Calculated properties

Compound  Symmetry  Method  Atomic volume [A^3/atom]
AlB5N5Sb  P-6m2, hexagonal  r2SCAN+rVV10  13.8